Calculated properties

Q: What does HSE03 give for the point defect Sn_Zn (5-fold site) in Sr2PdZn3Ga4 in C222 (on 1 of 9 sublattice sites)?
A: The density of states N(E) averaged over approximately EF ± 0.4 eV is 0.389 states/eV per atom.

Q: What does r2SCAN give for the point defect Nb_Hf (site 1 of 2) in CaHf4S8 in R-3m (on 1 of 8 sublattice sites)?
A: The density of states N(E) averaged over approximately EF ± 0.4 eV is 0.323 states/eV per atom.